Calculated properties

| compound | system | functional | remark | relative Gibbs energy of the pre-reactive complex (25 °C, separated reactants as zero) [kJ mol⁻¹] | Gibbs free energy of activation for Sn–O bond cleavage at 25 °C relative to the separated reactants [kJ mol⁻¹] | ΔGPC relative to isolated reactants (T = 25 °C) [kJ mol⁻¹] |
|---|---|---|---|---|---|---|
| Sn–O bond-breaking reaction between OH⁻ and SnF3-OSi(OH)3 (tin silicate in the cluster approximation) under aqueous conditions | 3 more waters included explicitly, 1 mol dm⁻³ etchant, proceeds by hydrolysis | ωB97M-V/C-PCM//B3LYP-D4 | this method missed its lab check; includes the metal's uptake of water; the metal may hold too few waters; forms with a further bridge, which can be much lower, were left out | -225.5 | -174.0 | -215.4 |